According to RPBE//rev-vdW-DF2, Ta(CH3C(CH2)(CH3)N)(N(CH3)2)3 adsorbed on Al-terminated Al3Ta(110) (remark: the same calculation in rev-vdW-DF2 missed its lab check; some starts fell apart, so it may be short-lived) has a formation energy relative to Ta(s), CH4(g), NH3(g) and H2(g) of 10.33 eV. According to r2SCAN on r2SCAN+rVV10 geometries, a C atom (in C2H5; bonded to 3 H and C, and to W of the surface) of reacted ZnEt2 (split into C2H5Zn (on W) and C2H5 (on W)) on bare W(110) (coverage 0.88 per nm²) (remark: other products may be lower) has a ground-state partial charge on C from Bader analysis of -0.06 e, a Bader charge on core-ionised C, counting the hole's positive charge of -1.12 e and a Bader electron gain ΔN of the adsorbate in response to core ionization (overestimates the transferred charge) of 0.60. According to DFT-HSE06, a platinum substitutional next to an oxygen interstitial in Si (charge -1, spin 1/2, about Cs symmetry, nucleus: Si with 1 Pt at 2.29 Å and 3 Si at 2.32 to 2.40 Å, 2.29 Å from the atom with the most spin) (remark: sensitive to the k-mesh; rough, as it's sensitive to the k-mesh; the isotropic part lacks core polarization) has an isotropic HFCC of ²⁹Si of 21.1 MHz and a b(²⁹Si) (A∥ = a + 2b) of -0.40 MHz. At the scalar-relativistic MP2 level, an isolated neutral Na–Os atom pair (vs. Ecm, classical scattering on the repulsive part of V(r), lowest state found) (remark: not checked against measurements) shows an elastic momentum-transfer cross section Qm at 100 eV of 3.64 Å², an elastic momentum-transfer cross section Qm at 300 eV of 2.18 Å² and an elastic momentum-transfer cross section Qm at 1000 eV of 1.12 Å². According to DFT-r2SCAN, an O atom (bonded to 4 In at 2.15 to 2.33 Å) in amorphous In-Ga-Zn oxide (In:Ga:Zn = 10:1:1) (defect-free, quenched sample 4) (remark: such values missed their lab check; a learned potential made the glass) has an electric quadrupole coupling constant C_Q of the O-17 nucleus of -2.19 MHz and an electric field gradient asymmetry parameter of 0.23. At the CCSD(T)//ωB97X-D3(BJ) level, the electron-induced dipolar dissociation of gaseous SiFClBrI into I⁻ and SiFClBr⁺ (remark: not checked against measurements) shows a thermodynamic energy threshold E_thr at 0 K of 8.18 eV. According to B2GP-PLYP-D3(BJ)//ωB97X-D3(BJ), the gas-phase dissociative ionization e⁻ + SnMe2(NH2) → SnMe2 + NH2⁺ + 2 e⁻ (remark: not checked against measurements) has a thermodynamic energy threshold E_thr at 0 K of 13.14 eV. According to ωB97M-V//r2SCAN+rVV10, the reaction Mo(CO)6 → Mo(CO)5* + CO on a-Si3N4 with 4.3 NH2/nm² and 4.3 NH/nm² (1.16 nm² surface unit cell) (remark: r2SCAN+rVV10 missed its lab check on barriers; its edge-sharing tetrahedra may be unusually reactive; one patch of a glass that a learned potential made; the slab has a lower form) has an ETS − EIS, with the adsorbed state as initial state (IS) of 1.17 eV and a transition-state energy relative to the separated reactants of 0.57 eV. At the DFT-HSE06 level, zirconium substituting for gallium in ZnInGaO4 (R3m) (Δμi = 0 for all elements, relative to the elemental phases) (remark: a hybrid suits this metal reservoir poorly; not checked against measurements) shows a defect formation enthalpy with the Fermi energy at midgap of -4.66 eV, a favored charge state for the Fermi level at the gap center of 1 e and a defect formation energy of the +1 charge state for EF at the valence band edge of -6.17 eV. According to r2SCAN+rVV10, the etch step *In + *PH2 + HF(g) → *In-F + PH3(g) (HF turning PH2 into PH3; once the site has reacted with 1 HF) on InP(100)-(2×2), ending in P dimers with one H each (1.39 nm² cell) (remark: not checked against measurements; the product is barely a minimum) has a ΔE_rxn (separated reactants → adsorbed products, before desorption) of -0.16 eV. At the r2SCAN + T-matrix and Boltzmann transport level, zinc substituting for gallium in GaP ([defect] = 1×10²⁰ cm⁻³, q = -1, ignoring scattering from mobile carriers) (remark: this method missed its lab check on dopants that give free carriers; the defect's scattering is probably a little low) shows a phonon thermal conductivity kph at 300 K for a Casimir length of 20 nm of 7.70 W/m-K, a phonon thermal conductivity kph at 300 K for a Casimir length of 100 nm of 20.6 W/m-K and a phonon thermal conductivity kph at 300 K for a Casimir length of 1000 nm of 52.4 W/m-K. According to rev-vdW-DF2, SiN(C(CH3)(NCH3))(CH3) adsorbed on Co/Si-terminated CoSi(100) has a Bader charge on the adsorbate (net) of -0.33 e, a work function change upon adsorption at one adsorbate per 1.17 nm² of -1.00 eV and a highest harmonic vibrational frequency of the adsorbate of 3064 cm-1. At the transition-state theory on optB88-vdW//r2SCAN+rVV10 level, the reaction Mo(C6H6)2 → C12H11Mo* + H* (by C-H scission) at a full inhibitor layer of butanethiol (bound by BuSH → C4H9S* + ½ H2; 5.9 per nm²), less one molecule per cell, on bare molybdenum(110) (1.54 nm² surface unit cell, gas-phase pressure of 10 Pa) (remark: not checked against measurements; a spectator ligand has slipped on or left its metal; a structure isn't fully relaxed; assumes that the H is carried off; with estimated vibrations) shows a common logarithm of the net per-site reaction rate in s⁻¹ at 150 °C, competition from other reactions ignored of -29.2, a common logarithm of the net per-site reaction rate in s⁻¹ at 250 °C, competition from other reactions ignored of -23.8 and a common logarithm of the net per-site reaction rate in s⁻¹ at 350 °C, competition from other reactions ignored of -20.1. At the DFT-HSE06 level, fluorine substituting for arsenic in cubic BAs (F-43m) shows an emission bandwidth at 300 K for electron capture by a center of charge +1 of 0.22 eV. At the r2SCAN+rVV10 level, Ti grown pseudomorphically on Zr(0001) (2 ML) (remark: the slab's magnetism may be an artefact) shows a work function (WF) of 3.78 eV, a closest film–substrate contact to Zr, first film layer of 3.04 Å, an absolute value of the Hirshfeld-projected spin moment per atom, top layer of 1.43 μ_B and a d-band center (εd) of the topmost layer relative to EF of 1.12 eV. According to PBE0-D3(BJ)/SMD//B3LYP-D4 with 12 explicit outer waters, the aqueous half-reaction [CrO2F3]⁻ + H2O + 3 H⁺ + 3 e⁻ ⇌ [CrF3(OH)(H2O)2]⁻ (remark: the method's mean absolute error on like measurements is 0.19 V) has an E⁰ vs. standard hydrogen electrode of 1.83 V.